GaAlTe3 [Cc], -1% biaxial strain in the (100) plane by PET-OMat-S (machine-learned potential) => wavenumber of the lowest-lying optical phonon at the Brillouin zone centre (negative if imaginary) 35.47 cm⁻¹
NiIr2Ba [R-3m] by GGA-PBEsol => wavenumber of the lowest-lying optical phonon at the Brillouin zone centre (negative if imaginary) 35.84 cm⁻¹
MoW3S5Se3 [P3m1], +1.6% uniaxial strain along [11-20] by rVV10 => wavenumber of the lowest-lying optical phonon at the Brillouin zone centre (negative if imaginary) 14.97 cm⁻¹
KO2Cl [Cmcm] by GGA-PBEsol => wavenumber of the lowest-lying optical phonon at the Brillouin zone centre (negative if imaginary) -45.07 cm⁻¹, one-third of the trace of the high-frequency dielectric tensor 2.638, direction-averaged n(0) 1.624
CoRuCaAs2 [I-4m2] by MACE-MPA-0 (machine-learned potential) (remark: doubtful: it relaxed to a cell whose proportions differ from the given one's by over 8%) => wavenumber of the lowest-lying optical phonon at the Brillouin zone centre (negative if imaginary) 116.6 cm⁻¹
Al3GaSb2Bi2 [Fmm2], -3% uniaxial strain along [010], other dimensions held by GGA-PBEsol => wavenumber of the lowest-lying optical phonon at the Brillouin zone centre (negative if imaginary) 40.90 cm⁻¹
beryllium oxide (BeO) [F-43m], +3% biaxial strain in the (001) plane by r²SCAN => wavenumber of the lowest-lying optical phonon at the Brillouin zone centre (negative if imaginary) 661.0 cm⁻¹, average lattice thermal conductivity at 300 K 326.6 W/(m·K), phonon thermal conductivity perpendicular to the c-axis at 300 K 328.6 W/(m·K), lattice thermal conductivity parallel to c (300 K) 322.6 W/(m·K), isotropic average of the lattice thermal conductivity tensor at 300 K in the absence of isotopic disorder 334.4 W/(m·K); vs measured: unstrained BeO (P63mc): thermal conductivity = 2.1 W/(cm K) (ceramic, 98% BeO); unstrained BeO (bromellite, P63mc): thermal conductivity = 370 W/(m K) (in the basal plane); unstrained BeO (wurtzite, P63mc): thermal conductivity = 250 W/(m K) (ceramic)
RhVTi2 [P4/mmm] by HSE => wavenumber of the lowest-lying optical phonon at the Brillouin zone centre (negative if imaginary) 167.2 cm⁻¹
InScCaMg [F-43m] by SG4 => wavenumber of the lowest-lying optical phonon at the Brillouin zone centre (negative if imaginary) 126.5 cm⁻¹
Co3TaTi4 [P4/mmm] by GGA-PBEsol => wavenumber of the lowest-lying optical phonon at the Brillouin zone centre (negative if imaginary) 67.96 cm⁻¹
MgHgSeTe [P3m1] by GGA-PBEsol => wavenumber of the lowest-lying optical phonon at the Brillouin zone centre (negative if imaginary) 18.14 cm⁻¹
PtNi2 [Cmcm] by GGA-PBEsol => wavenumber of the lowest-lying optical phonon at the Brillouin zone centre (negative if imaginary) 110.8 cm⁻¹
PtSrP2 [P2/m] by PET-OMAD-S (machine-learned potential) => wavenumber of the lowest-lying optical phonon at the Brillouin zone centre (negative if imaginary) 90.35 cm⁻¹
Al3Ir2Fe [P4/mmm] by GGA-PBEsol => wavenumber of the lowest-lying optical phonon at the Brillouin zone centre (negative if imaginary) 100.0 cm⁻¹
InLuYO2 [I4mm] by MACE-MPA-0 (machine-learned potential) => wavenumber of the lowest-lying optical phonon at the Brillouin zone centre (negative if imaginary) 43.83 cm⁻¹
In2PAs [I-42d] by GGA-PBEsol => wavenumber of the lowest-lying optical phonon at the Brillouin zone centre (negative if imaginary) 54.60 cm⁻¹, average lattice thermal conductivity at 300 K 34.12 W/(m·K), phonon thermal conductivity perpendicular to the c-axis at 300 K 33.64 W/(m·K), lattice thermal conductivity parallel to c (300 K) 35.08 W/(m·K), isotropic average of the lattice thermal conductivity tensor at 300 K in the absence of isotopic disorder 34.23 W/(m·K)
AlGaCuTa [Pmmm] by PET-MAD-S 1.6 (machine-learned potential) => wavenumber of the lowest-lying optical phonon at the Brillouin zone centre (negative if imaginary) 105.0 cm⁻¹
barium thioaluminate (BaAl2S4) [Ama2] by GGA-PBEsol => wavenumber of the lowest-lying optical phonon at the Brillouin zone centre (negative if imaginary) -50.60 cm⁻¹, one-third of the trace of the high-frequency dielectric tensor 4.679, direction-averaged n(0) 2.163
Tl2HSeBr [P21/m], +2.4% biaxial strain in the (001) plane by GGA-PBEsol => wavenumber of the lowest-lying optical phonon at the Brillouin zone centre (negative if imaginary) 15.14 cm⁻¹, one-third of the trace of the high-frequency dielectric tensor 7.526, direction-averaged n(0) 2.743
PdAl [P213], +2.25% shear strain between [110] and [001] by r²SCAN => wavenumber of the lowest-lying optical phonon at the Brillouin zone centre (negative if imaginary) 131.0 cm⁻¹
zinc blende beryllium selenide, +2.4% biaxial strain in the (111) plane, other dimensions held by GGA-PBEsol => wavenumber of the lowest-lying optical phonon at the Brillouin zone centre (negative if imaginary) 473.2 cm⁻¹
Ag2GeMoN4 [I-4], on the lattice of Na2GeMoN4 by GGA-PBEsol => wavenumber of the lowest-lying optical phonon at the Brillouin zone centre (negative if imaginary) 38.26 cm⁻¹
ZnBeSeTe [R3m], +4.5% uniaxial strain along [1-100], other dimensions held by GGA-PBEsol => wavenumber of the lowest-lying optical phonon at the Brillouin zone centre (negative if imaginary) 61.35 cm⁻¹
SbRh3 [Pm-3m] by PET-OMat-S (machine-learned potential) => wavenumber of the lowest-lying optical phonon at the Brillouin zone centre (negative if imaginary) 115.1 cm⁻¹